DFT-r2SCAN gives a neutral aluminum vacancy (VAl) (site 5 of 6) in Al₆GaAs₆Sb (R3m) (42-atom cell, chemical potentials of the pure elements) (remark: doubtful) a formation energy of 4.06 eV.

optPBE-vdW predicts that neutral antisite nickel on the sulfur sublattice (NiS) in NiMnSTe (R3m) (28-atom cell, chemical potentials of the pure elements) (remark: doubtful: it includes the strain energy of another functional's geometry) has a formation energy of 2.52 eV.

PET-OMat-S (machine-learned potential) predicts that a neutral molybdenum vacancy (VMo) in Ru₃Mo₂Si₃Ge₂ (P2/m) (30-atom cell, chemical potentials of the pure elements) has a formation energy of 0.90 eV.

rVV10 predicts that a neutral Se vacancy (site 2 of 2) in Mo4SSe2Te5 (P3m1) (36-atom cell, from the pure elements) has a formation energy of 3.14 eV.

DFT-r2SCAN predicts that a neutral zinc vacancy (VZn) in ZnPd₆Ta (P4/mmm) (32-atom cell, chemical potentials of the pure elements) has a formation energy of 2.65 eV.

DFT-PBEsol gives a neutral platinum vacancy (VPt) (next to 12 Ni) in Ni₈Pt₃Mn (P2/m) (24-atom cell, chemical potentials of the pure elements) a formation energy of 2.34 eV.

DFT-r2SCAN predicts that a neutral hydrogen vacancy (VH) in H₂Pb₃O₃I₂ (P-1) (40-atom cell, chemical potentials of the pure elements) has a formation energy of 2.21 eV.

BEEF-vdW gives a neutral gold vacancy (VAu) in AuPdPt₄ (P4/mmm) (24-atom cell, chemical potentials of the pure elements) a formation energy of 0.93 eV.

PET-OMAD-S (machine-learned potential) gives a neutral H interstitial in Ba2Pt3Zn6 (P31m) (33-atom cell, from the pure elements) a formation energy of -0.34 eV.

DFT-HSE06 gives neutral antisite germanium on the tin sublattice (GeSn) in SnGe₃SeTe₃ (Cm) (48-atom cell, chemical potentials of the pure elements) a formation energy of 0.38 eV.

WC predicts that the neutral hydrogen interstitial (Hᵢ) in PtPdSb₂ (P-3m1) (36-atom cell, chemical potentials of the pure elements) (remark: doubtful: it includes the strain energy of another functional's geometry) has a formation energy of 0.81 eV.

r2SCAN+rVV10 predicts that neutral antisite palladium on the yttrium sublattice (PdY) in Al₃In₂PdY₃ (P31m) (27-atom cell, chemical potentials of the pure elements) has a formation energy of 2.23 eV.

DFT-r2SCAN predicts that a neutral rhodium vacancy (VRh) in Ni₃RhGe₄ (Pm) (32-atom cell, chemical potentials of the pure elements) has a formation energy of 1.88 eV.

DFT-HSE06 gives a neutral palladium vacancy (VPd) in PdPt (P-6m2) (36-site supercell, μ_Pt at the Pt-rich limit) (remark: doubtful: it includes the strain energy of another functional's geometry) a formation energy of 0.82 eV.

DFT (LDA) gives a neutral Mg-on-In antisite in Mg9In2Al (P4/mmm) (48-atom cell, from the pure elements) (remark: doubtful: it includes the strain energy of another functional's geometry) a formation energy of 0.53 eV.

DFT-r2SCAN gives neutral antisite selenium on the platinum sublattice (SePt) (site 1 of 3) in PtSe (P4₂/m) (32-site supercell, μ_Se at the Se-rich limit) a formation energy of 0.70 eV.

DFT-PBEsol predicts that a neutral Ca vacancy in CaAu2 (Imma) (24-atom cell, Ca-rich) has a formation energy of 3.38 eV.

DFT-r2SCAN predicts that a neutral aluminum vacancy (VAl) in Al₄Ni₂PtCo (I4/mmm) (32-atom cell, chemical potentials of the pure elements) has a formation energy of 2.28 eV.

DFT-r2SCAN gives a neutral Ga vacancy in TiGaF6 (R-3) (32-atom cell, from the pure elements) (remark: doubtful: the reference from which the result counts may be unsound) a formation energy of 1.35 eV.

DFT (LDA) gives a neutral lead vacancy (VPb) (site 4 of 4) in Pb₆Se₅Te (Pmmm) (24-atom cell, chemical potentials of the pure elements) (remark: doubtful: it includes the strain energy of another functional's geometry) a formation energy of 2.66 eV.

DFT-PBEsol predicts that a neutral sulfur vacancy (VS) (site 3 of 7) in Zn₄Cd₂MgS₇ (Cm) (28-atom cell, chemical potentials of the pure elements) has a formation energy of 2.88 eV.

r2SCAN+SOC predicts that the neutral nitrogen interstitial (Nᵢ) in NbTaC₂ (P-6m2) (32-atom cell, chemical potentials of the pure elements) (remark: doubtful: it includes the strain energy of another functional's geometry) has a formation energy of 1.70 eV.

MACE-MPA-0 (machine-learned potential) gives a neutral palladium vacancy (VPd) (next to 6 Ga and 3 U) in GaPdU (P31m) (27-atom cell, chemical potentials of the pure elements) a formation energy of 2.23 eV.

PET-OMat-S (machine-learned potential) predicts that the neutral xenon interstitial (Xeᵢ) in Yb₄As₃ (I-43d) (28-site supercell, μ_As at the As-rich limit) has a formation energy of 7.68 eV.